## Co5 S6 Ti1 [P$\bar{3}$1m]
LDA results
remark: doubtful: it includes the strain energy of another functional's geometry
mixing enthalpy with respect to P63/mmc TiS and P63/mmc CoS: 31.11 meV atom⁻¹